## MoOF (space group No. 12)
r2SCAN+U+rVV10 results
E$_{form}$: -2.13 eV/atom

## MgHfNi$_4$ (space group No. 216)
r²SCAN results
E$_{form}$: -0.38 eV/atom

## PtAuZn$_2$ (space group No. 47)
r²SCAN results
E$_{form}$: -0.41 eV/atom

## AmS2Cl2 (space group C2/m)
r2SCAN+rVV10 results
E$_{form}$: -1.52 eV/atom

## C$_{16}$H$_{12}$CoN$_2$O$_4$ (space group No. 9)
r2SCAN+rVV10 results
E$_{form}$: -0.21 eV/atom

## CoRh$_3$Ir$_{12}$ (space group No. 123)
r²SCAN results
E$_{form}$: 0.00 eV/atom

## Fe2ZrIn (space group Pmma)
r²SCAN results
E$_{form}$: -0.16 eV/atom

## K3Cu2Br7 (space group I4/mmm)
r2SCAN+U+rVV10 results
E$_{form}$: -1.18 eV/atom

## YAuGa (space group No. 187)
r²SCAN results
E$_{form}$: -0.91 eV/atom

## GeIrSe$_4$ (space group No. 12)
r2SCAN+rVV10 results
E$_{form}$: -0.31 eV/atom

## Sr$_3$Pa$_2$ZrN$_6$ (space group No. 12)
r²SCAN results
E$_{form}$: -1.56 eV/atom

## MgTiPdZn (space group No. 216)
r²SCAN results
E$_{form}$: -0.41 eV/atom

## Mn3O4 (space group I41/a)
r2SCAN+U results
E$_{form}$: -2.05 eV/atom
lab value: Mn3O4 (I41/amd): formation enthalpy -1386.6 kJ/mol (298 K)

## CsCrBr3 (space group C2/c)
r2SCAN+U+rVV10 results
E$_{form}$: -1.46 eV/atom

## ordered Y$_3$PSe$_{1.5}$S$_{0.5}$ (space group No. 12)
r²SCAN results
E$_{form}$: -2.09 eV/atom

## CsAcSnS$_3$ (space group No. 11)
r2SCAN+rVV10 results
E$_{form}$: -1.59 eV/atom